- InMoO6Sn (space group P4_2nm): r2SCAN+U ab-plane hole mass 2.4 m_e, hole effective mass along the c axis 2.9 m_e